DFT results

bare Mo(110), reaction toluidine → C7H8N* + H* (by N-H scission; toluidine = p-toluidine), 1.12 nm² cell / r2SCAN+rVV10 / net Bader charge of the reacting Mo atom at the TS: 0.26 e / net Bader charge of the reacting N atom at the TS: -1.16 e / net Bader charge of the reacting H atom at the TS: -0.01 e